Calculated properties

crystal & symmetry & case & functional & Bader charge of Ar [e] & Bader volume of Ar [Å³] \\
\hline
tungsten mononitride & #221 & Ar interstitial migration, in its equilibrium configuration Ar kicks out a host N and occupies its site, at the rate-limiting transition state for 3D diffusion, Ar coordinated by 6 N and 5 W, host N displaced off-lattice & DFT (r2SCAN) & -0.14 & 11.9 \\